When tetragonal AsAuCs$_2$I$_6$ [P4/mmm] (P4/mmm chemical order, 33% hetero-pairs) is calculated with PBE (remark: doubtful: it includes the strain energy of another functional's geometry), the energy relative to the Fm-3m order is 11.87 meV/atom.
When orthorhombic Ba$_2$NbO$_6$Sc [Amm2] is calculated with r²SCAN (remark: doubtful), the mean electron effective mass is 1.83 electron masses.